Relaxed structures from a DFT study of interstitial Be at the P core of the 30° Shockley partial in InP (F-43m)

They can include metastable forms and reference structures, such as a clean host or a free molecule. Learned potentials proposed many of the starting structures, and made any amorphous part.

The defect in the dipole's cell (BeIn288P288), relaxed in r2SCAN:
577
Lattice="22.3452 -20.4671 0.9988 21.172 20.4671 -0.9253 0 0 16.707" pbc="T T T"
P 13.001 9.807 -0.413
In 15.435 10.637 -0.276
In 29.907 10.647 -0.323
P 17.895 6.379 -0.23
P 25.139 6.371 -0.195
In 20.315 7.224 -0.189
In 27.547 7.219 -0.249
P 20.286 9.78 -0.204
P 27.511 9.774 -0.244
In 22.7 10.628 -0.193
P 15.467 13.197 -0.249
In 17.892 14.046 -0.165
In 25.106 14.037 -0.176
In 17.958 3.823 -0.141
P 22.7 13.184 -0.148
P 17.964 16.603 -0.067
P 25.128 16.59 -0.08
In 20.387 17.472 -0.039
In 28.001 -2.98 0.224
In 13.503 -2.949 0.306
P 32.978 -3.737 0.364
In 11.169 -6.54 0.521
In 32.949 -6.316 0.476
P 8.733 -7.282 0.65
P 11.207 -4.035 0.572
In 6.344 -2.991 0.791
In 35.417 -2.923 0.852
P 6.348 -0.437 0.994
In 4.029 0.47 1.044
P 42.955 -0.437 1.118
In 40.562 0.428 1.179
P 4.417 3.006 1.244
P 35.621 -0.392 1.288
In 6.885 3.812 1.287
P 6.931 6.374 1.401
In 35.924 3.89 1.527
P 35.968 6.442 1.569
In 9.379 7.161 1.556
P 11.898 2.873 1.679
P 33.519 3.132 1.695
P 14.24 6.376 1.746
In 31.144 7.288 1.713
P 31.129 9.832 1.747
In 11.788 10.682 1.657
In 14.289 3.816 1.841
P 28.76 6.386 1.834
In 16.663 7.228 1.845
P 16.653 9.785 1.82
In 28.824 3.826 1.89
P 21.523 6.37 1.903
In 23.935 7.218 1.897
P 23.899 9.772 1.892
In 19.074 10.633 1.882
In 26.308 10.618 1.853
P 19.09 13.19 1.926
P 26.294 13.17 1.899
In 21.506 14.045 1.949
P 9.882 -0.675 1.985
P 31.269 -0.45 1.976
In 12.227 0.328 2.017
P 19.181 2.968 1.952
P 26.424 2.968 1.952
In 21.595 3.815 1.964
P 21.559 16.601 2.048
In 23.969 17.47 2.028
P 16.879 -0.427 2.071
P 24.183 -0.445 2.093
In 19.291 0.412 2.083
In 26.582 0.415 2.062
P 21.935 -3.843 2.248
P 19.527 -17.479 2.306
In 21.935 -16.619 2.255
P 22.007 -14.061 2.337
In 24.423 -13.211 2.336
In 21.999 -6.398 2.329
P 29.237 -3.841 2.344
In 17.078 -2.976 2.275
In 24.347 -2.997 2.255
In 33.511 0.665 2.336
In 17.199 -13.19 2.405
P 24.447 -10.653 2.363
P 17.201 -10.635 2.432
In 19.61 -9.797 2.375
In 26.868 -9.81 2.402
P 26.861 -7.251 2.37
P 19.588 -7.242 2.352
In 14.742 -6.394 2.447
In 29.282 -6.398 2.445
P 14.69 -3.841 2.39
In 31.655 -2.948 2.388
P 31.737 -10.718 2.529
In 12.374 -9.821 2.582
P 12.355 -7.275 2.633
P 34.162 -7.213 2.593
In 9.95 -3.153 2.605
In 7.522 -6.452 2.749
In 36.598 -6.395 2.828
P 7.535 -3.911 2.828
P 36.659 -3.837 2.923
In 39.106 -3.005 3.028
In 7.756 0.408 2.972
P 2.938 -0.438 3.147
In 0.56 0.438 3.188
P 39.369 -0.456 3.252
In 36.979 0.378 3.36
P 8.105 2.932 3.393
P 37.096 2.963 3.58
In 10.571 3.703 3.686
P 10.583 6.292 3.688
In 34.773 7.27 3.676
In 32.377 3.989 3.812
P 32.342 6.517 3.806
In 12.991 7.211 3.813
P 13.004 9.785 3.759
P 17.886 6.372 3.942
In 27.556 7.234 3.925
P 27.523 9.788 3.933
In 15.428 10.638 3.897
In 29.925 10.652 3.851
P 15.455 13.2 3.929
P 15.526 2.959 3.955
P 30.032 2.97 3.967
In 17.947 3.815 4.02
In 25.218 3.819 4.036
P 25.15 6.375 3.981
In 20.306 7.221 3.984
P 20.284 9.778 3.972
In 22.7 10.631 3.983
P 22.709 13.189 4.028
In 17.881 14.043 4.017
In 25.119 14.046 4.001
In 30.129 0.391 4.103
P 22.814 2.967 4.058
P 17.941 16.6 4.124
P 25.173 16.606 4.092
In 20.362 17.466 4.146
P 27.742 -0.453 4.184
P 20.567 -0.441 4.151
In 15.657 0.402 4.166
In 22.965 0.414 4.159
P 23.129 -17.471 4.341
In 25.553 -16.61 4.337
P 18.315 -3.841 4.349
In 20.716 -2.992 4.323
P 13.231 -0.454 4.281
In 18.315 -16.624 4.405
P 25.632 -14.053 4.428
In 20.796 -13.212 4.431
In 23.229 -9.805 4.449
P 23.213 -7.248 4.423
In 18.375 -6.395 4.437
In 25.632 -6.406 4.447
P 25.57 -3.851 4.361
In 27.988 -2.995 4.406
P 18.386 -14.06 4.482
In 28.06 -13.215 4.48
P 20.815 -10.653 4.46
P 28.094 -10.652 4.499
In 16 -9.796 4.532
P 15.973 -7.245 4.517
P 30.538 -7.233 4.548
P 32.991 -3.725 4.538
In 13.483 -2.996 4.476
P 13.601 -10.655 4.639
In 30.525 -9.81 4.596
In 11.126 -6.393 4.714
In 32.951 -6.308 4.651
P 8.733 -7.266 4.826
P 11.085 -3.818 4.775
In 6.417 -3.017 4.953
In 35.457 -2.966 5.023
P 6.652 -0.455 5.114
In 33.596 0.658 5.135
In 4.237 0.431 5.191
P 42.871 -0.442 5.322
In 40.484 0.431 5.39
P 4.427 2.988 5.419
P 35.839 -0.469 5.492
In 6.862 3.827 5.464
P 6.925 6.387 5.575
In 35.951 3.9 5.686
In 9.358 7.209 5.739
P 35.976 6.449 5.754
In 11.793 10.679 5.823
P 11.83 2.882 5.862
P 33.563 3.108 5.87
P 14.227 6.358 5.923
In 31.139 7.298 5.914
P 31.128 9.839 5.932
In 14.26 3.792 6.003
In 28.812 3.832 6.035
P 28.755 6.391 6.009
In 16.654 7.218 6.013
P 16.649 9.777 5.992
In 26.313 10.622 6.029
P 19.194 2.974 6.117
P 26.414 2.97 6.132
In 21.606 3.822 6.138
P 21.528 6.376 6.075
In 23.941 7.222 6.068
P 23.904 9.776 6.067
In 19.072 10.628 6.056
P 19.094 13.185 6.099
P 26.3 13.175 6.079
In 21.509 14.044 6.122
P 16.991 -0.444 6.203
P 31.47 -0.377 6.18
In 19.379 0.422 6.225
P 21.57 16.602 6.215
In 23.981 17.475 6.192
P 24.163 -0.449 6.263
In 26.549 0.415 6.254
In 21.922 -16.615 6.436
P 21.931 -3.844 6.422
In 17.109 -2.996 6.431
In 24.343 -2.999 6.432
P 19.511 -17.477 6.484
P 22.002 -14.057 6.515
In 24.417 -13.201 6.515
P 24.449 -10.643 6.54
P 19.586 -7.243 6.526
P 26.87 -7.239 6.546
In 21.997 -6.399 6.506
P 14.722 -3.867 6.536
P 29.263 -3.818 6.515
In 12.086 0.386 6.455
In 17.205 -13.182 6.584
P 17.2 -10.626 6.622
In 19.612 -9.798 6.553
In 26.872 -9.8 6.58
In 14.766 -6.419 6.611
In 29.293 -6.381 6.615
In 31.682 -2.901 6.563
P 31.729 -10.684 6.709
In 12.379 -9.834 6.728
P 12.371 -7.29 6.741
P 34.161 -7.215 6.767
In 7.531 -6.454 6.934
In 36.595 -6.399 7.017
P 7.528 -3.908 7.041
In 9.929 -3.112 6.969
P 36.645 -3.843 7.131
In 39.084 -2.991 7.218
P 2.986 -0.43 7.25
In 0.596 0.437 7.313
In 7.666 0.439 7.297
P 39.304 -0.44 7.478
In 36.915 0.458 7.615
P 8.071 2.967 7.574
P 9.937 -0.625 7.742
P 37.098 3.013 7.77
In 10.534 3.757 7.859
P 10.567 6.334 7.862
In 34.762 7.285 7.858
P 13.005 9.796 7.933
In 32.364 3.909 7.961
P 32.353 6.463 7.975
In 12.986 7.225 7.978
In 29.912 10.648 8.032
P 15.557 2.982 8.12
P 29.997 3.004 8.133
P 17.897 6.391 8.114
In 27.551 7.223 8.106
P 20.288 9.786 8.148
P 27.516 9.779 8.111
In 15.435 10.633 8.072
P 15.468 13.193 8.105
In 30.179 0.457 8.21
P 22.803 2.968 8.246
In 17.97 3.841 8.179
In 25.214 3.822 8.22
P 25.143 6.376 8.161
In 20.317 7.232 8.155
In 22.704 10.633 8.159
P 22.705 13.188 8.206
In 17.892 14.043 8.189
In 25.114 14.04 8.179
P 20.595 -0.441 8.324
P 27.786 -0.435 8.332
In 15.868 0.446 8.285
In 22.985 0.415 8.343
P 17.963 16.6 8.288
P 25.139 16.595 8.271
In 20.385 17.47 8.318
P 13.543 -0.493 8.354
P 23.132 -17.473 8.512
In 25.555 -16.612 8.509
P 18.316 -3.853 8.524
P 25.581 -3.84 8.535
In 20.719 -2.994 8.501
In 18.328 -16.613 8.59
P 25.629 -14.055 8.599
In 20.802 -13.205 8.613
P 20.821 -10.646 8.638
In 23.235 -9.799 8.628
P 23.22 -7.242 8.599
In 18.374 -6.407 8.615
In 25.638 -6.397 8.623
In 13.552 -3.04 8.639
In 28.001 -2.981 8.574
P 18.393 -14.053 8.661
In 28.055 -13.216 8.659
P 28.091 -10.652 8.679
In 15.984 -9.783 8.72
P 15.956 -7.222 8.719
P 30.53 -7.221 8.727
P 32.976 -3.733 8.716
P 13.577 -10.625 8.827
In 30.515 -9.792 8.776
In 32.949 -6.311 8.824
In 11.182 -6.559 8.871
P 11.232 -4.042 8.908
P 8.743 -7.279 9.003
In 6.359 -3.001 9.139
In 35.416 -2.921 9.205
P 6.417 -0.44 9.318
In 4.075 0.466 9.392
P 42.95 -0.44 9.484
In 40.56 0.429 9.538
P 35.617 -0.391 9.642
P 4.41 3.007 9.607
In 6.863 3.834 9.665
P 6.919 6.393 9.762
In 35.926 3.891 9.882
P 35.97 6.442 9.927
In 9.348 7.232 9.919
P 10.016 -0.614 9.994
P 11.872 2.944 9.971
In 11.792 10.693 9.996
P 33.52 3.133 10.05
In 14.263 3.847 10.139
P 14.243 6.398 10.09
In 31.148 7.299 10.07
P 31.135 9.846 10.105
In 28.827 3.832 10.245
P 28.764 6.393 10.189
In 16.668 7.232 10.187
P 16.658 9.787 10.173
P 23.908 9.783 10.245
In 19.079 10.635 10.236
In 26.319 10.635 10.208
P 17.097 -0.471 10.339
P 31.264 -0.449 10.331
In 12.307 0.435 10.338
P 19.154 2.969 10.308
P 26.427 2.971 10.309
In 21.583 3.827 10.325
P 21.522 6.379 10.253
In 23.939 7.227 10.25
P 19.096 13.191 10.28
P 26.318 13.191 10.252
In 21.512 14.046 10.303
P 24.185 -0.441 10.448
In 19.458 0.424 10.418
In 26.585 0.416 10.417
P 21.568 16.603 10.401
In 23.98 17.472 10.383
In 21.934 -16.617 10.614
P 21.94 -3.839 10.598
In 17.13 -3.022 10.618
In 24.353 -2.993 10.608
P 19.527 -17.478 10.661
P 22.006 -14.059 10.693
In 24.422 -13.209 10.695
P 24.447 -10.65 10.72
In 19.614 -9.796 10.729
P 19.591 -7.241 10.705
P 26.859 -7.247 10.726
In 22.002 -6.396 10.681
P 29.235 -3.838 10.698
In 31.653 -2.946 10.741
In 33.507 0.666 10.691
In 17.2 -13.187 10.76
P 17.204 -10.632 10.79
In 26.868 -9.806 10.761
In 14.75 -6.369 10.818
In 29.281 -6.395 10.8
P 14.706 -3.794 10.784
P 31.726 -10.665 10.887
In 12.378 -9.798 10.945
P 34.164 -7.204 10.941
In 9.989 -3.062 10.896
P 12.361 -7.243 11.002
In 7.548 -6.42 11.102
In 36.599 -6.39 11.178
P 7.584 -3.869 11.173
In 7.879 0.432 11.241
P 36.659 -3.833 11.276
In 39.106 -3.004 11.381
P 2.973 -0.437 11.491
In 0.586 0.438 11.537
P 39.365 -0.456 11.607
In 36.976 0.378 11.714
P 8.162 2.949 11.731
P 37.097 2.962 11.935
In 10.614 3.792 12.009
P 10.581 6.358 12.026
In 34.774 7.28 12.031
In 12.989 7.256 12.139
P 13.008 9.819 12.106
In 32.379 3.993 12.166
P 32.345 6.522 12.16
In 15.438 10.654 12.246
In 29.937 10.687 12.205
P 30.035 2.972 12.32
P 17.858 6.341 12.297
P 25.154 6.384 12.335
In 20.296 7.202 12.336
In 27.561 7.249 12.278
P 20.28 9.765 12.325
P 27.535 9.806 12.287
In 22.698 10.626 12.336
P 15.46 13.213 12.28
In 15.947 0.281 12.42
P 15.356 2.888 12.352
P 22.812 2.97 12.411
In 17.936 3.783 12.404
In 25.218 3.827 12.388
P 22.717 13.187 12.38
In 17.886 14.05 12.369
In 25.128 14.053 12.354
P 25.194 16.614 12.44
P 27.736 -0.451 12.544
P 20.595 -0.438 12.543
P 13.454 -0.288 12.527
In 22.99 0.416 12.531
In 30.125 0.392 12.459
P 17.947 16.605 12.476
In 20.368 17.468 12.497
P 23.133 -17.471 12.699
In 25.556 -16.613 12.704
P 18.332 -3.845 12.717
P 25.569 -3.847 12.718
In 20.734 -2.993 12.681
In 18.315 -16.624 12.759
P 18.389 -14.061 12.835
P 25.632 -14.055 12.786
In 20.797 -13.209 12.788
In 28.058 -13.211 12.849
P 20.816 -10.649 12.816
In 23.23 -9.801 12.805
P 23.213 -7.243 12.779
In 18.384 -6.401 12.797
In 25.632 -6.402 12.804
In 27.988 -2.994 12.762
P 28.094 -10.648 12.86
In 16 -9.786 12.888
P 15.975 -7.232 12.881
P 30.536 -7.224 12.909
P 32.99 -3.724 12.891
In 13.483 -2.945 12.882
P 13.602 -10.643 12.997
In 30.521 -9.798 12.967
In 32.953 -6.306 13.004
In 11.138 -6.291 13.067
P 11.056 -3.68 13.136
Be 13.535 1.752 13.089
P 8.757 -7.223 13.182
In 6.439 -2.99 13.299
In 35.456 -2.965 13.376
P 6.741 -0.435 13.418
In 4.3 0.424 13.525
In 33.593 0.659 13.489
P 42.88 -0.44 13.664
In 40.491 0.432 13.739
P 35.836 -0.468 13.846
P 4.455 2.983 13.771
In 6.9 3.803 13.819
P 6.94 6.37 13.928
In 35.951 3.9 14.039
P 11.976 2.873 14.08
P 35.977 6.449 14.105
In 9.37 7.194 14.117
P 33.563 3.109 14.222
In 11.79 10.684 14.18
P 14.252 6.507 14.277
In 31.14 7.308 14.265
P 16.666 9.814 14.345
P 31.129 9.851 14.283
In 11.331 0.101 14.379
In 28.814 3.836 14.385
P 21.52 6.372 14.43
P 28.757 6.396 14.36
In 23.937 7.221 14.421
In 16.702 7.267 14.382
P 23.902 9.775 14.42
In 19.089 10.646 14.412
In 26.312 10.625 14.383
P 26.302 13.178 14.434
P 31.47 -0.379 14.534
P 19.175 2.956 14.49
P 26.416 2.971 14.481
In 21.596 3.819 14.487
In 14.321 4.01 14.512
P 19.103 13.199 14.451
In 21.518 14.052 14.473
In 23.991 17.481 14.54
P 16.993 -0.451 14.624
P 24.156 -0.447 14.644
In 19.382 0.404 14.621
In 26.545 0.417 14.618
P 21.579 16.608 14.565
P 19.512 -17.477 14.837
In 21.923 -16.615 14.791
P 21.932 -3.841 14.788
In 17.116 -3.005 14.796
In 24.344 -2.997 14.792
P 22.002 -14.057 14.87
In 17.206 -13.183 14.935
In 24.416 -13.2 14.871
P 24.449 -10.642 14.895
In 19.613 -9.793 14.91
In 26.872 -9.799 14.94
P 19.586 -7.237 14.892
P 26.87 -7.238 14.903
In 21.997 -6.396 14.864
P 14.714 -3.832 14.924
P 29.263 -3.817 14.873
In 31.683 -2.903 14.918
P 17.203 -10.628 14.971
In 14.756 -6.392 14.969
In 29.294 -6.38 14.977
P 31.733 -10.695 15.072
In 12.374 -9.803 15.075
P 12.359 -7.253 15.087
P 34.162 -7.211 15.121
In 7.531 -6.435 15.291
In 36.596 -6.396 15.37
P 7.516 -3.894 15.396
In 9.886 -2.994 15.398
P 36.647 -3.84 15.483
In 39.086 -2.99 15.57
P 3.003 -0.425 15.577
In 0.609 0.436 15.651
In 7.667 0.375 15.693
P 39.307 -0.439 15.826
P 8.117 2.918 15.911
In 36.917 0.458 15.966
P 37.097 3.013 16.123
In 10.615 3.613 16.236
P 10.604 6.234 16.196
In 34.76 7.287 16.204
In 32.364 3.909 16.312
P 32.351 6.462 16.324
In 12.976 7.241 16.37
P 9.844 -0.622 16.463
P 13.256 -0.465 16.537
P 15.552 2.954 16.502
P 29.997 3.004 16.484
In 15.631 0.361 16.64
In 30.181 0.457 16.563
P 22.803 2.964 16.589
In 25.214 3.817 16.567
P 20.549 -0.443 16.736
P 27.789 -0.435 16.689
In 22.949 0.411 16.72
P 23.141 -17.474 16.862
In 18.328 -16.615 16.943
In 25.565 -16.616 16.855
P 25.635 -14.057 16.949
P 18.301 -3.838 16.905
P 25.582 -3.84 16.892
In 20.707 -2.996 16.864
P 18.392 -14.054 17.013
In 20.8 -13.205 16.966
In 28.065 -13.228 17.009
P 28.096 -10.661 17.031
P 20.82 -10.647 16.992
In 23.233 -9.799 16.982
P 23.22 -7.242 16.955
In 18.365 -6.393 16.978
In 25.638 -6.397 16.978
In 15.984 -9.788 17.064
In 30.522 -9.807 17.14
P 15.956 -7.231 17.058
P 30.533 -7.233 17.085
P 13.574 -10.624 17.167
